Computed values

1. OH-terminated α-cristobalite SiO₂(101) with 4.9 single Si-OH groups per nm², band of the C-H stretch of CH bonded to two C and Hf (mixed with the O-H stretch of hydrogen-bonded OH bonded to Si; 11 modes per cell) at the reacting site after the step O-Hf(C5H5)2Cl* + H2O → O-Hf(C5H5)2(OH)* + HCl (earlier: HfCp2Cl2 binds at O-H and loses Cl as HCl), simulation cell of 1.6 nm²: PBEsol (remark: such values missed their lab check in r2SCAN+rVV10; another conformer than in r2SCAN+rVV10; the product may have lower forms) harmonic wavenumber (intensity-weighted mean) 3089 cm-1
2. hydroxylated (-111)-oriented monoclinic HfO₂ surface with 2.3 × 10¹⁴ terminal and 2.3 × 10¹⁴ bridging OH per cm², band of the bend of OH bonded to two Hf (the highest in wavenumber of 4 such; one mode per cell) at the reacting site after the step O-H* + RuCp2 → O-Ru(C5H5)* + CpH, simulation cell of 1.3 nm²: PBEsol (remark: such values missed their lab check in r2SCAN+rVV10; the product may have lower forms) harmonic wavenumber 1122 cm-1
3. clean Mo(110), band of the in-plane vibration of H bonded to three Mo (the highest in wavenumber of 3 such; 2 modes per cell) at the reacting site after the step SiH2* → SiH* + H* (earlier: SiH4 dissociates at its bond to H, then the fragment gives H to the face), simulation cell of 1.1 nm²: r²SCAN+rVV10 (remark: such values missed their lab check in r2SCAN+rVV10; the product may have lower forms) harmonic wavenumber (intensity-weighted mean) 931 cm-1, harmonic wavenumber with D in place of H 660 cm-1
4. wurtzite ZnO (P63mc), Na on Zn's site next to S on O's site, charge +1, C1 symmetry, local vibrational mode: the 3rd highest of 3 found about its light atoms, an asymmetric Zn-S-Na stretch, in a phonon gap: PBEsol at r²SCAN's lattice (remark: its lab check passed, but had no case like this) harmonic wavenumber 296 cm-1